{"compound": "Cl2 adsorbed on bare Cu(100)", "system": "coverage 0.99 per nm², reacted: split into 2 × Cl (on Cu), 1 Cl-Cl bond opened", "method": "vdW-DF2", "shortest interfacial Cl-Cu bond, adsorbate Cl to substrate Cu [Å]": 2.61}